DFT results

LAK on r2SCAN geometries run on underdense amorphous InGaZnO4 of density 5.24 g/cm³, O atom (bonded to 1 In and 3 Zn; 3.01 Å from the defect) at an O vacancy holding one H (charge -1; as H on metal; the missing O was bonded to 1 In, 1 Ga and 1 Zn; nearest metals Zn at 1.5 Å, Ga at 1.9 Å, In at 2.2 Å, Zn at 2.7 Å and In at 3.1 Å) (remark: such values missed their lab check; a learned potential made the glass; metals trap two of the electrons, and in HSE06 such forms are almost never as stable as charge +1) finished: ¹⁷O C_Q = 1.69 MHz